Relaxed structures from a DFT study of C on Te's site beside a vacancy of Te across the layer in free-standing monolayer 2H-MoTe2

They can include metastable forms and reference structures, such as a clean host or a free molecule. Learned potentials proposed many of the starting structures, and made any amorphous part.

A slab (CMo36Te70, charge +1, net moment 1 μB), relaxed in HSE06:
107
Lattice="21.0747 0 0 -10.5374 18.2512 0 0 0 20" pbc="T T F"
Te 3.474 2.018 8.192
Te 7.016 2.029 8.21
Te 10.535 2.031 8.215
Te 14.053 2.036 8.205
Te 17.6 2.049 8.19
Te -1.755 5.025 8.192
Te 1.725 4.971 8.238
Te 5.26 5.059 8.213
Te 8.773 5.072 8.208
Te 12.282 5.075 8.204
Te 15.791 5.079 8.204
Te -3.517 8.105 8.205
Te -0.003 8.078 8.219
Te 3.505 8.086 8.212
Te 7.018 8.112 8.209
Te 10.529 8.117 8.21
Te 14.04 8.121 8.204
Te -1.755 11.143 8.215
Te 1.759 11.139 8.22
Te -5.272 11.155 8.215
Te 5.272 11.152 8.219
Te 8.778 11.161 8.209
Te 12.288 11.161 8.208
Te -7.029 14.205 8.21
Te -3.514 14.196 8.216
Te 0.006 14.193 8.22
Te 3.527 14.201 8.22
Te 7.043 14.216 8.211
Te 10.543 14.211 8.213
Te -5.282 17.246 8.224
Te -1.757 17.239 8.216
Te 1.766 17.242 8.215
Te -8.792 17.279 8.193
Te 5.296 17.258 8.218
Te 8.851 17.316 8.238
Mo 3.481 0.021 10.008
Mo 7.02 0.008 10.003
Mo 10.541 0.002 10.001
Mo 14.065 0.015 9.999
Mo 0.092 0.126 10.003
Mo 17.595 0.051 10.003
Mo 1.696 2.9 10.003
Mo -1.693 3.004 9.977
Mo 5.247 3.031 9.998
Mo 8.769 3.047 9.999
Mo 12.299 3.051 9.996
Mo 15.821 3.051 9.986
Mo -0.025 6.029 10.003
Mo 3.492 6.051 9.998
Mo 7.016 6.083 9.998
Mo 10.529 6.086 9.996
Mo 14.036 6.093 9.992
Mo 17.563 6.066 9.986
Mo -1.76 9.105 9.999
Mo 1.755 9.097 10.003
Mo 5.261 9.112 10.001
Mo 8.772 9.132 9.998
Mo 12.288 9.133 9.996
Mo 15.802 9.117 9.996
Mo -3.512 12.164 10.001
Mo 0.001 12.157 10.003
Mo 3.517 12.166 10.003
Mo 7.034 12.182 10.001
Mo 10.534 12.177 9.998
Mo 14.04 12.177 9.999
Mo -8.781 15.235 9.998
Mo -5.277 15.211 10.003
Mo -1.757 15.21 10.004
Mo 1.767 15.214 10.003
Mo 5.293 15.226 10.002
Mo 8.799 15.245 9.997
C -0.05 2.06 10.289
Te 3.466 2.032 11.81
Te 7.015 2.032 11.79
Te 10.538 2.034 11.783
Te 14.064 2.043 11.784
Te 17.621 2.071 11.789
Te -1.763 4.996 11.788
Te 1.727 4.964 11.76
Te 5.261 5.06 11.783
Te 8.775 5.074 11.788
Te 12.286 5.076 11.786
Te 15.795 5.077 11.772
Te -3.518 8.092 11.784
Te -0.008 8.079 11.784
Te 3.507 8.083 11.79
Te 7.02 8.111 11.789
Te 10.531 8.117 11.783
Te 14.041 8.116 11.786
Te -1.758 11.14 11.787
Te 1.76 11.138 11.787
Te -5.274 11.151 11.783
Te 5.273 11.152 11.785
Te 8.78 11.16 11.789
Te 12.287 11.159 11.787
Te -7.033 14.203 11.791
Te -3.514 14.194 11.789
Te 0.006 14.193 11.787
Te 3.528 14.201 11.787
Te 7.047 14.216 11.79
Te 10.542 14.21 11.782
Te -5.278 17.244 11.785
Te -1.755 17.241 11.789
Te 1.768 17.246 11.787
Te -8.807 17.278 11.808
Te 5.292 17.261 11.784
Te 8.857 17.317 11.759

A slab (CMo36Te70, charge +1, net moment 1 μB), relaxed in HSE06:
107
Lattice="21.0747 0 0 -10.5374 18.2512 0 0 0 20" pbc="T T F"
Te 3.475 2.015 8.191
Te 7.019 2.026 8.207
Te 10.539 2.029 8.212
Te 14.058 2.033 8.204
Te 17.605 2.047 8.192
Te -1.751 5.023 8.192
Te 1.728 4.968 8.238
Te 5.263 5.055 8.21
Te 8.777 5.069 8.205
Te 12.286 5.072 8.202
Te 15.796 5.076 8.203
Te -3.513 8.101 8.204
Te 0 8.075 8.217
Te 3.508 8.083 8.21
Te 7.021 8.109 8.206
Te 10.533 8.114 8.207
Te 14.045 8.117 8.202
Te -1.751 11.14 8.213
Te 1.763 11.136 8.217
Te 5.276 11.15 8.216
Te -5.269 11.152 8.213
Te 8.782 11.158 8.206
Te 12.292 11.158 8.206
Te -7.026 14.202 8.208
Te -3.51 14.193 8.213
Te 0.01 14.19 8.216
Te 3.531 14.198 8.217
Te 7.048 14.214 8.21
Te 10.547 14.208 8.211
Te -5.279 17.243 8.221
Te -1.753 17.236 8.213
Te 1.771 17.24 8.212
Te -8.789 17.277 8.192
Te 5.301 17.255 8.217
Te 8.855 17.313 8.238
Mo 3.483 0.017 10.007
Mo 7.023 0.005 10
Mo 10.545 0 9.998
Mo 14.07 0.012 9.997
Mo 17.599 0.047 10.003
Mo 0.096 0.122 10.004
Mo 1.699 2.898 10.004
Mo -1.688 3.002 9.979
Mo 5.25 3.028 9.996
Mo 8.773 3.044 9.996
Mo 12.303 3.048 9.994
Mo 15.826 3.048 9.986
Mo -0.022 6.028 10.003
Mo 3.495 6.048 9.996
Mo 7.019 6.08 9.995
Mo 10.533 6.083 9.994
Mo 14.04 6.089 9.99
Mo 17.567 6.063 9.986
Mo -1.756 9.103 9.997
Mo 1.758 9.094 10
Mo 5.265 9.109 9.998
Mo 8.776 9.128 9.995
Mo 12.292 9.13 9.994
Mo 15.806 9.114 9.995
Mo -3.508 12.161 9.998
Mo 0.005 12.154 10
Mo 3.521 12.163 10
Mo 7.037 12.179 9.998
Mo 10.538 12.174 9.995
Mo 14.044 12.174 9.996
Mo -8.778 15.233 9.996
Mo -5.274 15.208 10
Mo -1.753 15.207 10
Mo 1.77 15.211 10
Mo 5.297 15.223 10
Mo 8.803 15.242 9.996
C -0.046 2.055 10.295
Te 3.47 2.029 11.809
Te 7.019 2.029 11.787
Te 10.541 2.032 11.78
Te 14.067 2.04 11.783
Te 17.625 2.068 11.789
Te -1.759 4.995 11.789
Te 1.731 4.963 11.76
Te 5.264 5.057 11.78
Te 8.778 5.071 11.784
Te 12.289 5.073 11.784
Te 15.799 5.074 11.771
Te -3.514 8.091 11.783
Te -0.004 8.078 11.783
Te 3.511 8.08 11.788
Te 7.024 8.108 11.786
Te 10.534 8.113 11.781
Te 14.045 8.114 11.784
Te -5.27 11.149 11.78
Te -1.754 11.137 11.785
Te 1.763 11.135 11.784
Te 5.277 11.149 11.782
Te 8.784 11.156 11.786
Te 12.291 11.156 11.785
Te -7.029 14.2 11.788
Te -3.51 14.191 11.786
Te 0.009 14.19 11.784
Te 3.532 14.198 11.784
Te 7.051 14.213 11.788
Te 10.546 14.206 11.781
Te -5.274 17.24 11.783
Te -1.751 17.238 11.786
Te 1.771 17.243 11.785
Te -8.803 17.274 11.808
Te 5.296 17.257 11.783
Te 8.861 17.313 11.76

A slab (CMo36Te70), relaxed in HSE06:
107
Lattice="21.0747 0 0 -10.5374 18.2512 0 0 0 20" pbc="T T F"
Te 3.443 2.031 8.206
Te 7.008 2.027 8.213
Te 10.539 2.028 8.227
Te 14.069 2.027 8.212
Te 17.634 2.031 8.205
Te -1.723 5.006 8.205
Te 1.727 5.005 8.206
Te 5.26 5.063 8.217
Te 8.78 5.065 8.212
Te 12.298 5.065 8.212
Te 15.818 5.063 8.218
Te -3.502 8.096 8.212
Te 0.002 8.076 8.229
Te 3.505 8.095 8.213
Te 7.022 8.11 8.212
Te 10.539 8.111 8.219
Te 14.056 8.11 8.212
Te -1.754 11.144 8.224
Te 1.757 11.144 8.225
Te -5.268 11.152 8.227
Te 5.271 11.152 8.227
Te 8.781 11.157 8.212
Te 12.297 11.156 8.212
Te -7.033 14.21 8.213
Te -3.518 14.199 8.225
Te 0.002 14.194 8.23
Te 3.521 14.2 8.225
Te 7.036 14.21 8.213
Te 10.539 14.206 8.217
Te -1.762 17.24 8.224
Te 1.766 17.24 8.224
Te -8.818 17.295 8.206
Te -5.296 17.253 8.228
Te 5.3 17.254 8.229
Te 8.823 17.295 8.205
Mo 3.468 0.026 10.009
Mo 7.013 0.009 10.007
Mo 14.065 0.01 10.007
Mo 17.613 0.027 10.008
Mo 0.002 0.144 9.981
Mo -1.632 2.97 9.983
Mo 1.632 2.968 9.982
Mo 5.236 3.029 9.992
Mo 8.766 3.043 10.004
Mo 12.312 3.043 10.004
Mo 15.84 3.027 9.992
Mo 0.002 6.027 10.008
Mo -3.482 6.062 9.992
Mo 3.487 6.061 9.992
Mo 7.027 6.082 9.998
Mo 10.539 6.076 10.001
Mo 14.051 6.083 9.998
Mo -5.26 9.109 10.004
Mo -1.757 9.108 10.007
Mo 1.76 9.107 10.007
Mo 5.263 9.109 10.004
Mo 8.776 9.128 10.001
Mo 12.301 9.128 10.001
Mo -7.034 12.18 10.004
Mo -3.509 12.167 10.009
Mo 0.002 12.158 10.012
Mo 3.513 12.167 10.009
Mo 7.036 12.181 10.004
Mo 10.54 12.166 9.998
Mo -8.786 15.243 9.992
Mo -5.283 15.215 10.007
Mo -1.762 15.213 10.012
Mo 1.765 15.213 10.011
Mo 5.287 15.216 10.007
Mo 8.789 15.243 9.992
Mo 0.002 18.248 10.009
C -0.001 2.028 10.497
Te 6.998 2.035 11.791
Te 10.539 2.032 11.785
Te 14.079 2.035 11.792
Te 3.418 2.055 11.781
Te 17.66 2.055 11.782
Te -1.731 4.972 11.782
Te 1.735 4.97 11.78
Te 5.257 5.061 11.771
Te 8.778 5.069 11.79
Te 12.3 5.069 11.79
Te 15.822 5.061 11.769
Te -3.504 8.083 11.792
Te 0.001 8.076 11.785
Te 3.507 8.082 11.792
Te 7.024 8.107 11.79
Te 10.539 8.111 11.782
Te 14.054 8.107 11.79
Te -1.756 11.14 11.795
Te 1.76 11.14 11.794
Te 5.275 11.15 11.785
Te -5.272 11.15 11.785
Te 8.785 11.157 11.79
Te 12.293 11.156 11.79
Te -7.045 14.215 11.791
Te -3.522 14.199 11.794
Te 0.002 14.195 11.793
Te 3.526 14.199 11.794
Te 7.048 14.215 11.792
Te 10.539 14.21 11.771
Te -1.764 17.244 11.795
Te 1.768 17.244 11.794
Te -8.852 17.306 11.78
Te -5.295 17.253 11.786
Te 5.3 17.254 11.785
Te 8.857 17.306 11.78

A slab (CMo36Te70, charge +2), relaxed in rev-vdW-DF2:
107
Lattice="21.2289 0 0 -10.6145 18.3848 0 0 0 20" pbc="T T F"
Te 3.518 2.017 8.129
Te -8.834 17.395 8.128
Te 7.076 2.045 8.185
Te 10.615 2.048 8.191
Te 14.153 2.056 8.178
Te 17.727 2.081 8.167
Te -1.785 5.055 8.168
Te 5.301 5.086 8.184
Te 8.838 5.113 8.185
Te 12.367 5.115 8.18
Te 15.895 5.121 8.194
Te -0.004 8.124 8.195
Te 3.534 8.13 8.185
Te -3.55 8.164 8.178
Te 7.071 8.167 8.185
Te 10.604 8.177 8.185
Te 14.137 8.181 8.181
Te -5.312 11.233 8.191
Te -1.767 11.216 8.19
Te 1.777 11.211 8.194
Te 5.317 11.23 8.194
Te 8.846 11.242 8.185
Te 12.375 11.239 8.185
Te -7.08 14.299 8.185
Te -3.536 14.294 8.189
Te 0.012 14.292 8.193
Te 3.563 14.304 8.194
Te 7.109 14.324 8.185
Te 10.629 14.315 8.185
Te -5.316 17.369 8.206
Te -1.763 17.364 8.19
Te 1.787 17.371 8.189
Te 5.345 17.39 8.195
Te 1.739 4.949 8.251
Te 8.966 17.469 8.251
Mo 3.476 0.035 10
Mo 7.077 0.012 10
Mo 10.623 0.002 9.999
Mo 14.175 0.022 9.998
Mo 0.233 0.134 10.001
Mo 17.739 0.068 9.998
C -0.067 2.082 10.013
Mo 1.77 2.797 10.001
Mo 5.278 3.042 10
Mo -1.752 3.053 9.992
Mo 8.835 3.074 9.999
Mo 12.389 3.078 9.998
Mo 15.925 3.07 9.996
Mo -0.035 6.052 9.998
Mo 3.529 6.079 9.999
Mo 7.062 6.122 10
Mo 10.605 6.134 9.999
Mo 14.126 6.143 9.998
Mo 17.686 6.122 9.996
Mo 1.772 9.149 9.999
Mo -1.777 9.161 9.998
Mo 5.302 9.17 10
Mo 8.838 9.197 10
Mo 12.374 9.199 9.999
Mo 15.913 9.181 9.998
Mo -3.537 12.248 9.999
Mo 0.005 12.239 9.999
Mo 3.548 12.25 10
Mo 7.092 12.273 10
Mo 10.613 12.273 10
Mo 14.139 12.261 9.999
Mo -5.318 15.314 10
Mo -1.767 15.319 9.999
Mo 1.787 15.326 9.999
Mo 5.346 15.339 9.999
Mo -8.842 15.359 10
Mo 8.883 15.353 10
Te 1.737 4.95 11.747
Te 8.965 17.47 11.746
Te 7.076 2.045 11.814
Te 10.616 2.048 11.806
Te 14.155 2.057 11.817
Te 17.732 2.084 11.823
Te -1.786 5.05 11.823
Te 5.301 5.086 11.815
Te 8.838 5.113 11.814
Te 12.368 5.115 11.817
Te 15.897 5.12 11.799
Te -0.005 8.123 11.801
Te 3.533 8.13 11.813
Te -3.549 8.161 11.817
Te 7.071 8.167 11.814
Te 10.604 8.177 11.813
Te 14.138 8.18 11.816
Te -5.312 11.232 11.807
Te -1.767 11.214 11.808
Te 1.777 11.21 11.805
Te 5.317 11.23 11.805
Te 8.846 11.242 11.814
Te 12.375 11.239 11.814
Te -7.08 14.299 11.814
Te -3.535 14.293 11.809
Te 0.012 14.292 11.806
Te 3.563 14.304 11.804
Te 7.109 14.324 11.814
Te 10.629 14.316 11.815
Te -5.316 17.369 11.794
Te -1.762 17.364 11.809
Te 1.788 17.371 11.808
Te 5.346 17.391 11.801
Te 3.518 2.018 11.871
Te -8.835 17.395 11.872

A slab (CMo36Te70, charge +1, net moment 1 μB), relaxed in rev-vdW-DF2:
107
Lattice="21.2289 0 0 -10.6145 18.3848 0 0 0 20" pbc="T T F"
Te 3.491 2.034 8.168
Te 7.068 2.043 8.184
Te 10.614 2.045 8.193
Te 14.16 2.049 8.179
Te 17.741 2.061 8.17
Te 1.741 5.001 8.214
Te -1.759 5.054 8.17
Te 5.297 5.093 8.191
Te 8.839 5.108 8.186
Te 12.375 5.11 8.18
Te 15.912 5.113 8.181
Te 0.001 8.131 8.196
Te 3.533 8.145 8.185
Te -3.54 8.161 8.179
Te 7.071 8.169 8.185
Te 10.608 8.175 8.186
Te 14.146 8.177 8.18
Te -5.309 11.235 8.193
Te -1.766 11.222 8.191
Te 1.774 11.219 8.195
Te 5.313 11.232 8.196
Te 8.845 11.241 8.185
Te 12.38 11.241 8.186
Te -7.08 14.307 8.184
Te -3.54 14.3 8.192
Te 0.006 14.296 8.196
Te 3.555 14.304 8.195
Te 7.096 14.318 8.185
Te 10.622 14.316 8.191
Te -8.861 17.409 8.168
Te -5.328 17.376 8.205
Te -1.771 17.365 8.192
Te 1.782 17.368 8.191
Te 5.343 17.383 8.196
Te 8.923 17.441 8.214
Mo 3.491 0.028 10.008
Mo 7.071 0.01 10.002
Mo 10.62 0 9.999
Mo 14.172 0.015 9.997
Mo 17.736 0.047 10.002
Mo 0.089 0.125 10.004
Mo 1.706 2.925 10.004
Mo -1.694 3.021 9.975
Mo 5.284 3.045 9.996
Mo 8.833 3.067 9.998
Mo 12.394 3.071 9.995
Mo 15.943 3.065 9.983
Mo -3.528 6.11 9.983
Mo -0.018 6.065 10.002
Mo 3.515 6.1 9.996
Mo 7.068 6.126 9.998
Mo 10.61 6.13 9.996
Mo 14.142 6.135 9.991
Mo -1.772 9.169 9.997
Mo 1.773 9.163 10
Mo 5.301 9.175 10
Mo 8.839 9.196 9.998
Mo 12.38 9.196 9.996
Mo 15.921 9.18 9.995
Mo 0.003 12.244 10.001
Mo -3.536 12.252 9.999
Mo 3.543 12.254 10.001
Mo 7.088 12.271 10
Mo 10.613 12.265 9.998
Mo 14.144 12.266 9.998
Mo -5.319 15.321 10.002
Mo -1.77 15.321 10.002
Mo 1.782 15.324 10.001
Mo 5.335 15.332 10
Mo -8.84 15.351 9.996
Mo 8.859 15.355 9.996
C -0.038 2.065 10.352
Te 3.483 2.049 11.832
Te 7.067 2.046 11.814
Te 10.617 2.048 11.803
Te 14.173 2.055 11.807
Te 17.764 2.081 11.806
Te -1.766 5.024 11.806
Te 1.74 4.997 11.784
Te 5.297 5.093 11.802
Te 8.841 5.109 11.809
Te 12.38 5.111 11.808
Te 15.919 5.109 11.79
Te -3.539 8.148 11.807
Te -0.003 8.133 11.801
Te 3.534 8.142 11.814
Te 7.073 8.168 11.812
Te 10.61 8.174 11.807
Te 14.148 8.172 11.808
Te -5.31 11.231 11.803
Te -1.768 11.218 11.807
Te 1.774 11.218 11.807
Te 5.313 11.232 11.805
Te 8.846 11.24 11.812
Te 12.38 11.239 11.809
Te -7.084 14.306 11.814
Te -3.54 14.297 11.81
Te 0.007 14.296 11.807
Te 3.556 14.304 11.807
Te 7.1 14.318 11.814
Te 10.621 14.316 11.802
Te -8.878 17.409 11.832
Te -5.323 17.373 11.802
Te -1.768 17.367 11.81
Te 1.784 17.372 11.807
Te 5.338 17.385 11.801
Te 8.926 17.444 11.784

A slab (CMo36Te70), relaxed in rev-vdW-DF2:
107
Lattice="21.2289 0 0 -10.6145 18.3848 0 0 0 20" pbc="T T F"
Te 3.465 2.05 8.184
Te 7.059 2.044 8.189
Te 10.615 2.045 8.205
Te 14.17 2.044 8.189
Te 17.764 2.049 8.185
Te -1.738 5.042 8.185
Te 1.738 5.042 8.186
Te 5.296 5.101 8.196
Te 8.843 5.104 8.192
Te 12.386 5.104 8.192
Te 15.932 5.101 8.197
Te 0 8.137 8.204
Te -3.53 8.156 8.188
Te 3.53 8.157 8.189
Te 7.072 8.171 8.192
Te 10.615 8.171 8.199
Te 14.157 8.171 8.191
Te -5.308 11.235 8.204
Te -1.768 11.226 8.201
Te 1.769 11.226 8.201
Te 5.308 11.235 8.205
Te 8.843 11.239 8.191
Te 12.385 11.24 8.191
Te -7.085 14.314 8.187
Te -3.546 14.305 8.201
Te 0 14.3 8.206
Te 3.545 14.305 8.201
Te 7.084 14.314 8.187
Te 10.614 14.312 8.196
Te -8.886 17.425 8.184
Te -5.337 17.381 8.203
Te -1.777 17.369 8.201
Te 1.777 17.369 8.201
Te 5.336 17.381 8.204
Te 8.886 17.424 8.184
Mo 3.493 0.028 10.007
Mo 7.062 0.011 10.006
Mo 10.614 -0.001 10.008
Mo 14.166 0.012 10.006
Mo 17.737 0.027 10.007
Mo 0 0.142 9.981
Mo -1.644 2.993 9.982
Mo 1.646 2.992 9.983
Mo 5.274 3.048 9.992
Mo 15.954 3.047 9.992
Mo 8.828 3.065 10.005
Mo 12.402 3.065 10.005
Mo -3.508 6.11 9.992
Mo 0 6.076 10.008
Mo 3.508 6.11 9.992
Mo 7.075 6.128 10
Mo 10.614 6.121 10.003
Mo 14.153 6.129 10
Mo -5.299 9.177 10.004
Mo -1.771 9.175 10.006
Mo 1.771 9.175 10.006
Mo 5.298 9.178 10.005
Mo 8.839 9.197 10.003
Mo 12.391 9.197 10.003
Mo 0 12.249 10.01
Mo -7.085 12.273 10.003
Mo -3.537 12.258 10.007
Mo 3.536 12.258 10.008
Mo 7.086 12.273 10.004
Mo 10.614 12.257 9.999
Mo -5.325 15.329 10.005
Mo -1.776 15.326 10.01
Mo 1.777 15.326 10.01
Mo 5.323 15.328 10.005
Mo -8.846 15.357 9.99
Mo 8.846 15.358 9.99
C 0 2.042 10.509
Te 7.048 2.05 11.815
Te 10.615 2.048 11.808
Te 3.439 2.069 11.802
Te 14.182 2.05 11.816
Te 17.791 2.069 11.801
Te -1.742 5.009 11.801
Te 1.742 5.009 11.801
Te 5.29 5.098 11.793
Te 8.84 5.106 11.814
Te 12.389 5.107 11.814
Te 15.938 5.098 11.792
Te -3.53 8.144 11.816
Te 0 8.139 11.807
Te 3.53 8.144 11.816
Te 7.072 8.168 11.813
Te 10.615 8.172 11.806
Te 14.156 8.168 11.814
Te -5.311 11.234 11.807
Te -1.771 11.223 11.815
Te 1.771 11.223 11.815
Te 5.311 11.234 11.807
Te 8.847 11.241 11.813
Te 12.382 11.241 11.813
Te -7.097 14.321 11.815
Te -3.551 14.305 11.814
Te 0 14.3 11.814
Te 3.55 14.305 11.815
Te 7.096 14.321 11.815
Te 10.614 14.319 11.79
Te -8.917 17.436 11.8
Te -5.336 17.38 11.806
Te -1.779 17.372 11.816
Te 1.779 17.372 11.816
Te 5.336 17.38 11.806
Te 8.917 17.436 11.801

A slab (CMo36Te70, charge -1, net moment 1 μB), relaxed in rev-vdW-DF2:
107
Lattice="21.2289 0 0 -10.6145 18.3848 0 0 0 20" pbc="T T F"
Te 3.484 2.038 8.169
Te 7.064 2.038 8.188
Te 10.615 2.04 8.202
Te 14.165 2.039 8.188
Te 17.745 2.041 8.17
Te -1.745 5.014 8.189
Te 1.743 5.011 8.19
Te 5.29 5.092 8.201
Te 8.841 5.101 8.19
Te 12.388 5.101 8.19
Te 15.939 5.092 8.203
Te -3.527 8.148 8.186
Te 0 8.13 8.199
Te 3.527 8.147 8.185
Te 7.07 8.168 8.187
Te 10.615 8.172 8.195
Te 14.159 8.168 8.189
Te -5.307 11.236 8.199
Te -1.768 11.223 8.192
Te 1.768 11.223 8.192
Te 5.307 11.236 8.197
Te 8.844 11.246 8.184
Te 12.386 11.246 8.185
Te -7.083 14.324 8.182
Te -3.542 14.303 8.194
Te 0 14.297 8.199
Te 3.542 14.303 8.193
Te 7.084 14.325 8.181
Te 10.615 14.33 8.185
Te -5.327 17.379 8.2
Te -1.773 17.364 8.196
Te 1.774 17.364 8.196
Te 5.328 17.38 8.2
Te -8.883 17.451 8.183
Te 8.887 17.452 8.185
Mo 3.517 0.03 10.005
Mo 7.073 0.004 10.004
Mo 14.156 0.004 10.003
Mo 17.713 0.032 10.004
Mo 0.003 0.203 9.967
Mo -1.712 2.984 10.012
Mo 1.705 2.976 10.008
Mo 5.286 3.036 9.993
Mo 15.942 3.036 9.995
Mo 8.833 3.061 10.002
Mo 12.396 3.061 10.002
Mo -3.504 6.108 9.995
Mo -0.001 6.073 9.997
Mo 3.504 6.106 9.993
Mo 7.075 6.126 9.997
Mo 10.614 6.121 9.998
Mo 14.153 6.126 9.998
Mo -5.297 9.18 9.998
Mo -1.771 9.177 9.999
Mo 1.771 9.176 9.998
Mo 5.297 9.179 9.997
Mo 8.838 9.201 9.995
Mo 12.391 9.201 9.995
Mo 0 12.246 10.001
Mo -7.084 12.279 9.995
Mo -3.533 12.258 10
Mo 3.533 12.258 9.999
Mo 7.084 12.279 9.994
Mo 10.615 12.27 9.988
Mo -5.315 15.327 10
Mo -1.773 15.321 10.004
Mo 1.774 15.321 10.004
Mo 5.316 15.328 9.999
Mo -8.847 15.368 9.981
Mo 8.848 15.369 9.981
Mo 0 18.377 10.005
C -0.004 2.097 10.502
Te 7.058 2.043 11.814
Te 10.614 2.042 11.805
Te 14.17 2.043 11.814
Te 3.473 2.058 11.828
Te 17.753 2.057 11.831
Te -1.735 5.025 11.82
Te 1.734 5.021 11.815
Te 5.288 5.093 11.789
Te 8.84 5.105 11.808
Te 12.388 5.105 11.809
Te 15.941 5.094 11.79
Te -3.528 8.145 11.809
Te 0 8.128 11.796
Te 3.527 8.143 11.808
Te 7.071 8.169 11.804
Te 10.614 8.175 11.797
Te 14.157 8.17 11.806
Te -5.311 11.237 11.797
Te -1.769 11.221 11.807
Te 1.77 11.22 11.807
Te 5.311 11.236 11.796
Te 8.848 11.249 11.801
Te 12.381 11.249 11.801
Te -7.098 14.33 11.805
Te -3.547 14.301 11.809
Te 0.001 14.294 11.807
Te 3.548 14.301 11.808
Te 7.098 14.331 11.804
Te 10.615 14.334 11.78
Te -5.327 17.375 11.805
Te -1.774 17.364 11.813
Te 1.775 17.364 11.813
Te 5.328 17.376 11.804
Te -8.918 17.456 11.78
Te 8.919 17.457 11.78

A slab (CMo36Te70, charge -2, net moment 2 μB), relaxed in rev-vdW-DF2:
107
Lattice="21.2289 0 0 -10.6145 18.3848 0 0 0 20" pbc="T T F"
Te 3.45 2.048 8.18
Te 7.053 2.037 8.184
Te 10.614 2.04 8.196
Te 14.176 2.037 8.182
Te 17.779 2.047 8.179
Te -1.728 5.03 8.179
Te 1.73 5.029 8.182
Te 5.276 5.089 8.201
Te 8.836 5.1 8.186
Te 12.392 5.1 8.186
Te 15.953 5.089 8.199
Te 0 8.143 8.199
Te -3.521 8.154 8.183
Te 3.521 8.154 8.184
Te 7.065 8.166 8.187
Te 10.614 8.171 8.193
Te 14.163 8.166 8.185
Te -5.304 11.237 8.196
Te -1.766 11.23 8.187
Te 1.766 11.23 8.188
Te 5.304 11.236 8.197
Te 8.844 11.246 8.186
Te 12.385 11.246 8.185
Te -7.083 14.323 8.182
Te -3.541 14.304 8.187
Te 0 14.299 8.194
Te 3.541 14.304 8.187
Te 7.082 14.322 8.182
Te 10.615 14.335 8.198
Te -8.892 17.438 8.18
Te -5.331 17.378 8.198
Te -1.775 17.364 8.187
Te 1.774 17.364 8.187
Te 5.331 17.377 8.197
Te 8.893 17.436 8.179
Mo 3.51 0.018 9.999
Mo 7.074 0 9.997
Mo 14.155 0 9.996
Mo 17.72 0.016 9.997
Mo -0.001 0.108 10.009
Mo -1.674 3.01 10.008
Mo 1.676 3.01 10.011
Mo 5.275 3.035 9.991
Mo 15.953 3.035 9.988
Mo 8.829 3.059 9.994
Mo 12.401 3.058 9.993
Mo -3.497 6.115 9.989
Mo 0 6.095 9.999
Mo 3.497 6.117 9.991
Mo 7.068 6.123 9.993
Mo 10.614 6.118 9.992
Mo 14.161 6.123 9.991
Mo -5.294 9.18 9.993
Mo -1.768 9.19 9.997
Mo 1.768 9.19 9.998
Mo 5.294 9.181 9.995
Mo 8.836 9.198 9.992
Mo 12.393 9.197 9.992
Mo -7.08 12.274 9.993
Mo -3.529 12.262 9.995
Mo 0 12.252 9.998
Mo 3.529 12.262 9.996
Mo 7.08 12.274 9.994
Mo 10.614 12.266 9.991
Mo -5.309 15.323 9.996
Mo -1.773 15.323 9.997
Mo 1.773 15.323 9.997
Mo 5.309 15.323 9.996
Mo -8.836 15.362 9.988
Mo 8.835 15.361 9.988
Mo 0 18.374 9.995
C -0.001 2.042 10.473
Te 3.458 2.046 11.821
Te 7.05 2.041 11.805
Te 10.615 2.041 11.793
Te 14.18 2.041 11.804
Te 17.772 2.046 11.818
Te -1.732 5.035 11.82
Te 1.732 5.036 11.821
Te 5.278 5.09 11.784
Te 8.837 5.102 11.8
Te 12.393 5.101 11.799
Te 15.951 5.089 11.781
Te -3.523 8.148 11.805
Te 0 8.144 11.798
Te 3.523 8.149 11.807
Te 7.067 8.166 11.8
Te 10.615 8.171 11.791
Te 14.162 8.165 11.799
Te -5.306 11.236 11.792
Te -1.768 11.229 11.806
Te 1.768 11.23 11.806
Te 5.306 11.236 11.794
Te 8.846 11.246 11.799
Te 12.384 11.246 11.798
Te -7.088 14.323 11.805
Te -3.543 14.303 11.805
Te 0 14.299 11.801
Te 3.543 14.304 11.805
Te 7.088 14.324 11.804
Te 10.614 14.333 11.782
Te -8.889 17.431 11.819
Te -5.331 17.377 11.797
Te -1.775 17.365 11.806
Te 1.775 17.365 11.805
Te 5.331 17.377 11.796
Te 8.888 17.431 11.819
